DFT-HSE06 run on Hg₂SnS₂Br₂ in P2₁/c, (001) face, 2 Br (out of HgBr₂) termination above Sn, S and Sn, from the bulk band edges finished: ionization potential (IP) = 6.37 eV
DFT-r2SCAN run on Li3LaAs2 in P-3m1, (01-11) surface, ending in half a plane of Li over Li and As, from the bulk band edges finished: ionization potential (IP) = 3.47 eV
DFT-HSE06 run on MgHfN₂ in R3̄m, (213̄4) face, MgHfN₂ termination above MgHfN₂, from the bulk band edges finished: ionization potential (IP) = 4.76 eV
DFT-HSE06 run on Ge, (111) face, Ge termination above Ge, from the bulk band edges finished: ionization potential (IP) = 4.87 eV [lab value: ionisation energy = 4.8 eV (single crystal, (111) face, photoelectric threshold)]
DFT-r2SCAN run on YF₃ in P3̄c1, (101̄0) face, F termination above YF, F and F, from the bulk band edges finished: ionization potential (IP) = 8.37 eV
r2SCAN+U run on Cs₂CoO₃ in Cmce, (001) face, a half-occupied layer of O termination above Co, from the bulk band edges finished: ionization potential (IP) = 4.54 eV
DFT-HSE06 run on Cs2Ni(NO3)4 in P-1, (010) surface, ending in half a plane of O over half a plane of O, half a plane of O, N, half a plane of O and N, from the bulk band edges finished: ionization potential (IP) = 8.32 eV
DFT-HSE06 run on ThTe2I2 in C2/m, (11-2) surface, ending in TeI over Th, from the bulk band edges finished: ionization potential (IP) = 5.71 eV
DFT-r2SCAN run on BaAl₂Si₂O₈ in C2/c, (111̄) face, AlSi termination above 2 O, from the bulk band edges finished: ionization potential (IP) = 6.74 eV
DFT-HSE06 run on ordered GaSb₀.₅P₀.₅ in I4̄2d, (101) face, a half-occupied layer of Sb termination above Ga, from the bulk band edges finished: ionization potential (IP) = 4.84 eV
r2SCAN+U run on Ni₃Fe₄(PO₄)₆ in P1̄, (011̄) face, O (out of NiO₂) termination above NiO (out of NiO₂) and PO₂, from the bulk band edges finished: ionization potential (IP) = 7.91 eV
DFT-r2SCAN run on CsNa₂BO₃ in Pmmn, (011) face, CsNa termination above O, from the bulk band edges finished: ionization potential (IP) = 2.85 eV
DFT-HSE06 run on Sr₃Ga₃Ge₂NbO₁₄ in P321, (101̄0) face, O termination above Sr, from the bulk band edges finished: ionization potential (IP) = 8.13 eV
DFT-HSE06 run on Ag₂CdSiTe₂Se₂ in Fmm2, (113) face, Te termination above Si, from the bulk band edges finished: ionization potential (IP) = 5.29 eV
DFT-HSE06 run on CaCo(CO₃)₂ in R3̄, (011̄2) face, a half-occupied layer of O termination above C, O, a half-occupied layer of O and CaCo, from the bulk band edges finished: ionization potential (IP) = 7.69 eV
DFT-r2SCAN run on Cu₂GaBS₄ in I4̄, (101) face, Cu termination above S, from the bulk band edges finished: ionization potential (IP) = 5.26 eV
DFT-HSE06 run on CdZnS2 in Cm, (30-1) surface, ending in Cd2Zn2S3 over S, from the bulk band edges finished: ionization potential (IP) = 6.72 eV
DFT-HSE06 run on ordered Ge₀.₁₂₅Si₀.₈₇₅ in P4̄3m, (110) face, GeSi₃ termination above 4 Si, from the bulk band edges finished: ionization potential (IP) = 5.39 eV
DFT-r2SCAN run on zircon-type YVO₄, (110) face, 2 O termination above YV, from the bulk band edges finished: ionization potential (IP) = 8.14 eV
DFT-r2SCAN run on ZrNb3O6 in R-3, (11-20) surface, ending in O over O, NbO and NbO, from the bulk band edges finished: ionization potential (IP) = 5.15 eV
DFT-HSE06 run on monoclinic CsHSO₄, (010) face, H termination above a half-occupied layer of O, O and CsS, from the bulk band edges finished: ionization potential (IP) = 7.37 eV
DFT-r2SCAN run on BaC₂ in C2/c, (111) face, C termination above Ba, from the bulk band edges finished: ionization potential (IP) = 4.85 eV
DFT-HSE06 run on Cs2NaAl3F12 in R-3m, (01-12) surface, ending in Cs over 2 F, from the bulk band edges finished: ionization potential (IP) = 9.16 eV
DFT-HSE06 run on Ca₂V₂O₇ in C2/m, (110) face, 2 O termination above Ca, from the bulk band edges finished: ionization potential (IP) = 7.93 eV
DFT-HSE06 run on CuBe₂GaSe₄ in I4̄2m, (001) face, a half-occupied layer of Be termination above 2 Se, from the bulk band edges finished: ionization potential (IP) = 5.66 eV
DFT-r2SCAN run on KAsOF₄ in P2₁/c, (111̄) face, F (out of 3 F) termination above 2 F (out of 3 F) and O, from the bulk band edges finished: ionization potential (IP) = 8.67 eV
DFT-r2SCAN run on Ca₂Al₂SiO₇ in P2₁, (001) face, O termination above CaSiO, from the bulk band edges finished: ionization potential (IP) = 7.98 eV
DFT-HSE06 run on Sr₂FeSbO₆ in I4/m, (001) face, Sr₂O₂ termination above FeSbO₄, from the bulk band edges finished: ionization potential (IP) = 4.41 eV
DFT-HSE06 run on BaZn₂O₃ in Immm, (001) face, Zn termination above O, from the bulk band edges finished: ionization potential (IP) = 5.40 eV
DFT-r2SCAN run on orthorhombic LaScO3 in Pnma, (100) surface, ending in 2 O over LaO, from the bulk band edges finished: ionization potential (IP) = 6.20 eV
DFT-r2SCAN run on Mg₂B₂O₅ in P1̄, (011̄) face, O termination above Mg, from the bulk band edges finished: ionization potential (IP) = 7.03 eV
DFT-r2SCAN run on fluorite CaF₂, (111) face, F termination above Ca, from the bulk band edges finished: ionization potential (IP) = 8.60 eV [lab value: CaF2 (Fm-3m): ionisation energy = 11.96 eV (printed as work function, counted from valence band top)]